Calculated properties

With LAK on r2SCAN geometries, we obtain for In-site-doped InP (F-43m) with 6.1×10²⁰ Cd atoms per cm³ (3.12% of that sublattice) (without spin-orbit coupling, r2SCAN+rVV10 cell size and shape kept as before doping, periodically spaced neutral dopants) (remark: the same calculation in HSE06 missed its lab check) a theoretical change in the band gap (undoped host with as many holes in jellium) of 0.009 eV, a rise of the absorption edge (undoped host with as many holes in jellium) of 0.324 eV, an optical effective mass (undoped host with as many holes in jellium) of 0.554 m_e and a unscreened plasma energy (undoped host with as many holes in jellium) of 1.24 eV.
Calculations on cubic In2O3 (space group Ia-3) in which F replaces 2.08% of the O atoms (9.5×10²⁰ cm⁻³) (periodic charge-neutral doping, pristine r2SCAN lattice constants, SOC not included) with LAK on r2SCAN geometries (remark: the same calculation in HSE06 missed its lab check) yield a theoretical change in the band gap (undoped host with as many electrons in jellium) of -0.006 eV, a rise of the absorption edge (undoped host with as many electrons in jellium) of 1.180 eV, an optical effective mass (undoped host with as many electrons in jellium) of 0.392 m_e and a unscreened plasma energy (undoped host with as many electrons in jellium) of 1.83 eV.